{"formula": "wurtzite GaN", "sg": "P63mc", "case": "Sc_{Ga}-H_{i} pair, net spin 1 μB at charge 0 and 0 μB at charge -1", "xc": "DD-r2SCAN + one-dimensional multiphonon theory with HSE06 coupling", "remark": "one charge is never the lowest (negative U); the pair isn't bound at some charges; such values missed their lab check badly, and real capture can be far faster", "direct multiphonon electron capture cross-section at 300 K, charge state 0 [cm²]": 2.1e-15}
{"formula": "monoclinic ZrO2", "case": "Te_{O} center, on the O site with 4 Zr neighbours at a mean 2.21 Å, net spin 1 μB at charge +3 and 0 μB at charge +2, in a metastable form at charge +2", "xc": "HSE06 + one-dimensional multiphonon theory", "remark": "it has rearranged away from the named sites; one charge is never the lowest (negative U); from an extrapolated curve; other routes probably dominate; such values missed their lab check badly, and real capture can be far faster", "direct multiphonon electron capture cross-section at 300 K, charge state +3 [cm²]": 4.5e-19, "direct multiphonon electron capture cross-section at 150 K, charge state +3 [cm²]": 7.5e-20, "direct multiphonon electron capture cross-section at 450 K, charge state +3 [cm²]": 2.7e-18, "electron capture coefficient C_n at 300 K by direct multiphonon capture, initial charge state +3 [cm³/s]": 3e-12, "activation energy of the electron capture cross-section near 300 K, charge state +3 [eV]": 0.10}